Calculated properties

wurtzite aluminium nitride in P63mc, C_N–Li_Al, charge -1, atom: Li with 3 N at 1.94 to 1.95 Å and 1 C at 2.49 Å, part of the defect; PBEsol ΔSCF on r2SCAN geometries (remark: such values missed their lab check, which had only other elements); core-level Li 1s binding-energy shift (relative to Li on Al's site at charge -2): 0.96 eV
beta-gallium sesquioxide, In_Ga–Li_i, charge +1, on the Ga site with 6 O at 1.94 to 2.07 Å, atom: Li with 4 O at 1.74 to 2.28 Å and 3 Ga at 2.33 to 2.56 Å, part of the defect; r2SCAN ΔSCF (remark: such values missed their lab check, which had only other elements); core-level Li 1s binding-energy shift (relative to Li on Ga's site at charge -2): 2.04 eV; initial-state part of the Li 1s shift (relative to Li on Ga's site at charge -2): 2.51 eV; final-state (screening) part of the Li 1s shift (relative to Li on Ga's site at charge -2): -0.47 eV
rock salt magnesium monoxide, F_O–Li_Mg, charge 0, atom: Li with 5 O at 2.00 to 2.16 Å and 1 F at 2.34 Å, part of the defect; HSE06 ΔSCF on r2SCAN geometries (remark: such values missed their lab check, which had only other elements); core-level Li 1s binding-energy shift (relative to Li on Mg's site at charge -1): 0.62 eV
wurtzite beryllium monoxide, Li_Be–V_O, charge +1, atom: Li with 3 O at 1.77 to 1.80 Å, part of the defect; r2SCAN ΔSCF (remark: such values missed their lab check, which had only other elements); core-level Li 1s binding-energy shift (relative to Li on Be's site at charge -1): 2.41 eV; initial-state part of the Li 1s shift (relative to Li on Be's site at charge -1): 2.23 eV; final-state (screening) part of the Li 1s shift (relative to Li on Be's site at charge -1): 0.18 eV
zinc-blende ZnSe in F-43m, In on Zn's site next to Li on Zn's site, charge 0, atom: Li with 4 Se at 2.45 to 2.49 Å, part of the defect; PBEsol ΔSCF on r2SCAN geometries (remark: such values missed their lab check, which had only other elements); core-level Li 1s binding-energy shift (relative to Li on Zn's site at charge -1): 0.35 eV
monoclinic hafnium(IV) oxide in P21/c, Ca_Hf–Li_i, charge -1, atom: Li with 5 O at 1.89 to 2.26 Å, 1 Ca at 2.33 Å and 1 Hf at 2.63 Å, part of the defect; PBEsol ΔSCF on r2SCAN geometries (remark: such values missed their lab check, which had only other elements); core-level Li 1s binding-energy shift (relative to Li on Hf's site at charge -3): 0.81 eV
wurtzite ZnO in P63mc, Na on Zn's site next to interstitial Li, charge 0, atom: Li with 3 O at 1.87 to 1.94 Å, 1 Na at 2.41 Å and 5 Zn at 2.43 to 2.52 Å, part of the defect; HSE06 ΔSCF on r2SCAN geometries (remark: such values missed their lab check, which had only other elements); core-level Li 1s binding-energy shift (relative to Li on Zn's site at charge -1): 2.08 eV